Simulation summary

MgTe (space group F-43m), at 3 GPa | r2SCAN+SOC | enthalpy referenced to the hexagonal wurtzite (WZ) structure 0.380 meV/atom